Crystal & Space group & Theory & Computed electronic band gap [eV] \\
\hline
anti-Ruddlesden-Popper Ca$_4$Sb$_2$O & - & HSE06 & 1.54 \\
double perovskite NbLuBa$_2$O$_6$ & - & HSE06 & 4.53 \\
hexagonal CdBaOSe & #186 & HSE06 & 2.66 \\
trigonal Be$_2$LiKAs$_2$ & #164 & r2SCAN+rVV10 & 1.59 \\